Computed values

HfP2Sc [R-3m] / r²SCAN (remark: metallic, and in good metals electrons carry most of the heat) / electronic thermal conductivity from the Wiedemann–Franz law at 300 K: 43 W/m-K / bulk/shear modulus ratio: 1.51 / longitudinal acoustic velocity: 6.01 km s⁻¹ / transverse elastic wave velocity vt: 3.56 km s⁻¹ / Debye-averaged speed of sound: 3.94 km s⁻¹ / θ_Debye: 446 K / lower limit of lattice thermal conductivity: 1.1 W/m-K
Br3CeK [C2/m] / r²SCAN+U / CBM effective mass: 6.30 mₑ